Computed values

| crystal | space group | case | functional | remark | result |
|---|---|---|---|---|---|
| rhombohedral HfTeHI | R3m | atomically thin sheet, 1L | LDA | doubtful | IP 4.35 eV |
| tetragonal TaPd₂Zn(110) | P4/mmm | d_slab = 4.0 Å | r2SCAN | - | mean NN distance 2.673 angstrom; film thickness measured between the outermost atomic centers 2.047 angstrom; shortest nearest-neighbor distance 2.661 angstrom |
| hexagonal MnFe₂Co | P-6m2 | - | MEAM (force field) | - | volume per atom 11.7 Å^3/atom |
| ScPt2Zn2Ga2 | R-3m | (0001) surface, 13.8 Å film | r2SCAN | - | mean NN distance 2.579 angstrom; film thickness measured between the outermost atomic centers 12.28 angstrom; shortest nearest-neighbor distance 2.535 angstrom |
| tetragonal Au₅Ag₂Cu(100) | I4/mmm | d_slab = 6.0 Å | PET-OMAD-S (machine-learned potential) | - | surface energy σ 1.28 J m⁻² |
| Sr₂AuBi | - | (110)-oriented slab, thickness: approx. 8 Å | PBEsol | - | length of lattice vector a 5.552 angstrom; unit-cell parameter b 7.852 angstrom; mean NN distance 3.293 angstrom; vertical distance between the top and bottom atoms 5.823 angstrom |
| orthorhombic Co₃Al₂B₂(100) | Cmmm | d_slab = 4.4 Å | r2SCAN | - | DOS within ~0.2 eV of E_F 0.499 states/eV per atom; spin polarization near the Fermi level -20.03 %; max. atomic spin moment m_s 1.486 μ_B |
| tetragonal VPt₇(100) | I4/mmm | d_slab = 5.8 Å | PET-OMat-S (machine-learned potential) | - | surface energy σ 2.07 J m⁻² |
| Pt9Sn2Bi | P4/mmm | - | r²SCAN+SOC | - | DOS within ~0.4 eV of E_F 0.463 states/eV per atom |
| tetragonal AgF₂(101) | I4/mcm | d_slab = 8.6 Å | r2SCAN | - | mean NN distance 2.022 angstrom; film thickness measured between the outermost atomic centers 8.146 angstrom; shortest nearest-neighbor distance 1.965 angstrom |
| orthorhombic MgPb₂SSe₂ | Imm2 | - | r2SCAN | - | length of lattice vector a 4.091 angstrom; unit-cell parameter b 5.957 angstrom; unit-cell parameter c 12.61 angstrom |
| tetragonal ZrTi₂Fe₃ | P4/mmm | Cu_Fe center (next to 6 Fe, 4 Ti and 4 Zr), substituted fraction x = 1/12 | r2SCAN | - | DOS within ~0.4 eV of E_F 0.430 states/eV per atom |
| tetragonal YCu₄Zn₂ | I4/mmm | neutral Vac_Cu center, calculated in a cell of 28 atoms | PBEsol | - | DOS within ~0.4 eV of E_F 0.426 states/eV per atom |
| Mg₃Y₂Au₄ | - | (10-10)-oriented slab, around 8 Å in thickness, indices relative to the ordered structure's axes, outermost Au exchanged for Cu | HSE12 | - | calculated E_gap 0.00 eV |
| Zn6S3Se2Te | P3m1 | neutral S vacancy (site 3 of 3), 36-atom cell | HSE06 | - | calculated largest energy gap near the Fermi level 1.051 eV; calculated E_gap (HOMO-LUMO) 1.051 eV |
| tetragonal Cu₂GaAsSe₄(100) | I-42m | d_slab = 14.2 Å | BEEF-vdW | doubtful: it includes the strain energy of another functional's geometry | surface energy σ 0.47 J m⁻² |
| orthorhombic Mg₃CrN₄ | Pmn2₁ | Si_N center (site 1 of 3), dopant: Si, 6.25% | LDA+U | - | total spin moment m_s of the cell 1.001 μ_B; max. atomic spin moment m_s 1.092 μ_B |
| cubic Cs₂RbScF₆(110) | Fm-3m | d_slab = 13.2 Å | LDA | - | electron affinity χ 1.27 eV |
| cubic AgInSn(110) | F-43m | d_slab = 9.3 Å | HSE06 | doubtful: it includes the strain energy of another functional's geometry | surface energy σ 0.47 J m⁻² |
| cubic CoPt₃Al₄ | Im-3m | - | LDA | doubtful: it includes the strain energy of another functional's geometry | E_mix (ref. CoAl and PtAl, both Pm-3m) 41.99 meV/atom |
| cubic MnTiF₆(001) | Fm-3m | d_slab = 15.8 Å | HISS | - | calculated E_gap 4.92 eV |
| tetragonal TlAlPo₂(100) | I4/mcm | d_slab = 8.6 Å | PET-MAD-S 1.6 (machine-learned potential) | - | surface energy σ 0.18 J m⁻² |
| rhombohedral BaPdCuGa(11-20) | R3m | d_slab = 8.7 Å | WC | doubtful: it includes the strain energy of another functional's geometry | surface energy σ 0.90 J m⁻² |
| monoclinic Pd₃PtS₈ | C2/m | - | r2SCAN | - | formation energy per atom -0.25 eV/atom |
| rhombohedral Zr₂B(11-20) | R3m | d_slab = 7.9 Å | HSE06 | doubtful: the cells may differ in a second way, such as a distortion that only some of them made, so their differences needn't come from the stated change | DOS within ~0.2 eV of E_F 0.759 states/eV per atom |
| YPt4Ge | Pmma | - | PET-OMAD-S (machine-learned potential) | - | formation energy per atom -0.75 eV/atom |
| trigonal PbSn₂Se₂Te | P3m1 | Ga_Sn center (next to 3 Se and 3 Te), substituted fraction x = 1/8 | r2SCAN | - | length of lattice vector a 4.324 angstrom; relative variation of the volume per atom -2.391 % |
| CuBS2 | I-42d | Ni substituting for Cu, 1 in 8 | TM | - | total spin moment m_s of the cell 0.999 μ_B; max. atomic spin moment m_s 0.720 μ_B |
| hexagonal Ba₄SrIn₆ | P-6m2 | neutral Vac_In center (10-fold site), calculated in a cell of 33 atoms | r²SCAN+rVV10 | - | DOS within ~0.4 eV of E_F 0.635 states/eV per atom |
| tetragonal SrZr₂Pt₂ | I4/mmm | neutral Zrᵢ center, 25-site supercell, all Δμ = 0 relative to the elemental phases | HSE06 | doubtful: it includes the strain energy of another functional's geometry | formation energy 2.68 eV |
| CaTlI₃ | - | Pb_Tl center in a sheet, substituted fraction x = 1/6 | HSE06 | - | length of lattice vector a 4.595 angstrom; unit-cell parameter b 12.74 angstrom; vertical distance between the top and bottom atoms 4.484 angstrom; mean dopant-site bond length (CN = 5) 3.465 angstrom; ΔA_atom/A_atom -1.311 % |
| kesterite Cu2ZnGeS4 | I-4 | Se substituting for Cu (site 2 of 2), 1 in 8 | r2SCAN | - | length of lattice vector a 5.368 angstrom; unit-cell parameter c 10.57 angstrom; relative variation of the volume per atom 2.746 % |